Simulation summary

| crystal | system | functional | remark | ε(+1/-1) above the β-Ga<sub>2</sub>O<sub>3</sub> valence band maximum [eV] | transition level below conduction band of β-Ga2O3 (+1/-1) [eV] | ε(+1/-1) − E<sub>VBM</sub>, a-Al<sub>2</sub>O<sub>3</sub> [eV] | E<sub>CBM</sub>(a-Al<sub>2</sub>O<sub>3</sub>) − ε(+1/-1) [eV] |
|---|---|---|---|---|---|---|---|
| interstitial H near the interface of amorphous Al2O3 on β-Ga2O3(-201) | 4.3 Å into the β-Ga2O3 from interface 1, bonded to 1 O at charge +1, bonded to 2 Ga at charge -1 | HSE06 | one site in one model; one charge is only metastable; this method missed its lab check | 4.36 | -0.17 | 3.67 | 1.77 |